| formula | space group | system | theory | N(E) within ~0.4 eV of E_F [states/eV per atom] |
|---|---|---|---|---|
| Si3C | Imm2 | P_Si (site 3 of 3), 1 out of 24 | LDA | 0.165 |